Calculated properties

Within HSE, an I substitutional on S (I_{S}) in tetragonal ordered HgS₀.₄Te₀.₆ (I4̄m2, #119) (1 in 10) is found to have a computed HOMO-LUMO gap of 0.000 eV.

Within DD-r2SCANH, Sb substituting for Te (next to 5 Ba and 1 Ca) in Ba3CaTe4 (Cmmm) (1 in 16) is found to have a computed HOMO-LUMO gap of 1.145 eV, a net spin magnetic moment per cell of 1 μ_B and a highest spin magnetic moment among all atomic sites of 0.568 μ_B.

Within HSE, a neutral Ca vacancy defect (Vac_{Ca}) (4-fold site) in orthorhombic dicalcium plumbide (Pnma, #62) (24-atom cell) is found to have a computed HOMO-LUMO gap of 0.000 eV.

A Ga substitutional on Hg (Ga_{Hg}) (site 3 of 3) in rhombohedral ordered Hg₀.₇₅Zn₀.₂₅Te (R3m, #160) (1 in 12) was studied in HSE, where its computed HOMO-LUMO gap equals 0.000 eV.

A Mo substitutional on Pd (Mo_{Pd}) in L12 Pd₃Sn (1 in 24) was studied in optB88-vdW (remark: doubtful: the moment doesn't fit the electron count, so bands are partly filled on this k-mesh), where its computed HOMO-LUMO gap equals 0.000 eV.

A neutral Sn interstitial in Sn3Pt2S10 (P-3m1) (45-atom cell) was studied in r2SCAN+D3(BJ), where its computed HOMO-LUMO gap equals 0.000 eV.

monoclinic Al₂In₃PSb₄ (Cm, #8) was studied in optB88-vdW, where its computed HOMO-LUMO gap equals 0.137 eV.

A La substitutional on Ba (La_{Ba}) (7-fold site) in monoclinic Ba₂Bi₂Sn (Cc, #9) (1 in 12) was studied in HSE, where its computed HOMO-LUMO gap equals 0.000 eV.

A neutral Ba vacancy defect (Vac_{Ba}) in tetragonal Ba₂F₂GeTe₂ (P4̄m2, #115) (28-atom cell) was studied in r2SCAN+SOC, where its computed HOMO-LUMO gap equals 0.000 eV.

Within HSE, a neutral Zr-on-In antisite in Y3In3ZrTe8 (R-3m) (30-atom cell) (remark: doubtful: the moment doesn't fit the electron count, so bands are partly filled on this k-mesh) is found to have a computed HOMO-LUMO gap of 0.000 eV, a net spin magnetic moment per cell of 2.501 μ_B and a highest spin magnetic moment among all atomic sites of 1.341 μ_B.

Within LDA, Hg substituting for Cu in stannite Cu2ZnSiTe4 (I-42m) (10% Hg) is found to have a computed HOMO-LUMO gap of 0.000 eV.

A Pd substitutional on Bi (Pd_{Bi}) (5-fold site) in HP-bismuth oxide (12.5% Pd) was studied in LDA, where its computed HOMO-LUMO gap equals 0.248 eV.

An In substitutional on Si (In_{Si}) in CaO₆Si₂Zn clinopyroxene (1 in 8) was studied in DD-r2SCANH, where its computed HOMO-LUMO gap equals 4.349 eV, its net spin magnetic moment per cell equals 1 μ_B and its highest spin magnetic moment among all atomic sites equals 0.858 μ_B.

Within LDA, a two-dimensional crystal of titanium disulfide is found to have a computed HOMO-LUMO gap of 0.048 eV.

A Fe substitutional on Si (Fe_{Si}) in monoclinic Cu₂S₃Si (Cc, #9) (1 in 6) was studied in revPBE0, where its computed HOMO-LUMO gap equals 0.000 eV, its net spin magnetic moment per cell equals 4 μ_B and its highest spin magnetic moment among all atomic sites equals 3.761 μ_B.

A Si substitutional on Sb (Si_{Sb}) in hexagonal CsSbSn (P6₃mc, #186) (1 in 8) was studied in HSE, where its computed HOMO-LUMO gap equals 0.000 eV, its net spin magnetic moment per cell equals 1 μ_B and its highest spin magnetic moment among all atomic sites equals 0.122 μ_B.

An In substitutional on Hg (In_{Hg}) (site 1 of 3) in orthorhombic CdHg₆SeTe₆ (Imm2, #44) (1 in 12) was studied in LDA, where its computed HOMO-LUMO gap equals 0.000 eV.

A neutral W vacancy defect (Vac_{W}) (site 4 of 4) in orthorhombic ordered WSe₁.₅Te₀.₅ (Pmm2, #25) (24-atom cell) was studied in HSE, where its computed HOMO-LUMO gap equals 0.000 eV.

Within HSE, a neutral As-on-Sn antisite defect (As_{Sn}) in monoclinic AsCd₂Sb₃Sn₂ (C2, #5) (32-atom cell) is found to have a computed HOMO-LUMO gap of 0.000 eV.

Within LDA, a Pb substitutional on Ga (Pb_{Ga}) in tetragonal ordered GaAs₀.₇₅Sb₀.₂₅ (I4̄2m, #121) (1 in 20) is found to have a computed HOMO-LUMO gap of 0.000 eV.

A neutral H interstitial (Hᵢ) in tetragonal Br₅K₂Ni (I4mm, #107) (32-atom cell) was studied in GGA-PBEsol, where its computed HOMO-LUMO gap equals 0.000 eV.

Within HSEsol, neutral interstitial In (Inᵢ) in hexagonal In₂P₂Ra (P6₃/mmc, #194) (30-atom cell) is found to have a computed HOMO-LUMO gap of 0.000 eV.

Within TM, Pb substituting for Ga (site 2 of 2) in InGaSe2 (Pmm2) (1 in 8) is found to have a computed HOMO-LUMO gap of 0.000 eV.

A Ge substitutional on In (Ge_{In}) (site 1 of 5) in monoclinic GaIn₅PSb₅ (Cm, #8) (1 in 15) was studied in r²SCAN, where its computed HOMO-LUMO gap equals 0.000 eV.